First-principles data

Calculations on an O atom (bonded to 2 In and 1 Zn at 1.93 to 2.10 Å) in melt-quenched amorphous InGaZnO<sub>4</sub> (quench rate 3 K/ps) (defect-free, quenched sample 3) with HSE06 on r2SCAN geometries (remark: such values missed their lab check; a learned potential made the glass) yield a ¹⁷O quadrupole coupling constant (C_Q) of 4.57 MHz.